First-principles data

| Formula | Space group | Theory | Cell volume per atom [A^3/atom] |
|---|---|---|---|
| GeSc2Se2Te2 | Pmm2 | PBE | 26.8 |